DFT results

| Compound | System | Functional | Remark | Result |
|---|---|---|---|---|
| Si3N4/Al0.25Ga0.75N system (polar Al0.25Ga0.75N orientations) | N dangling bond (backed by two Si and one Ga) (charge +1; 1.4 Å into the amorphous Si3N4 from the interface at the metal face (0001) of Al0.25Ga0.75N; nearest its centre are N at 0.0 Å, N at 1.5 Å and Si at 1.9 Å) in a stack | PBEsol on HSE06 geometries | atoms' shifts narrowly missed their lab check; one small model of the interface | initial-state N 1s binding energy shift due to the defect, for a single atom 3.2 Å from the defect centre 0.40 eV; initial-state N 1s binding energy shift due to the defect, for a single atom 3.3 Å from the defect centre 0.37 eV |
| monoclinic HfO2(001) slab confined between the (001) faces of two TaN electrodes | O vacancy (2.0 Å into the monoclinic HfO2(001) from the electrode's outer plane; nearest its centre are N at 0.2 Å, Hf at 2.0 Å and Hf at 2.0 Å) in a stack | PBEsol on r2SCAN geometries | atoms' shifts narrowly missed their lab check; one small model of the interface; the stack has a lower, rebuilt form; atoms move off their sites | initial-state N 1s binding energy shift due to the defect, for a single atom 0.2 Å from the defect centre -0.82 eV; defect-induced initial-state Hf 4f binding-energy shift for one atom 2.0 Å from the defect center (lower-valued of 2 site types at that distance) -0.40 eV; initial-state Hf 4f core-level shift (CLS) in binding energy due to the defect for a single atom at 2.0 Å from its centre (higher in value of 2 inequivalent sites there) -0.23 eV; initial-state Ta 4f binding energy shift due to the defect, for a single atom 2.0 Å from the defect centre -0.03 eV; initial-state O 1s binding energy shift due to the defect, for a single atom 2.6 Å from the defect centre -0.05 eV; initial-state O 1s binding energy shift due to the defect, for a single atom 2.7 Å from the defect centre 0.05 eV |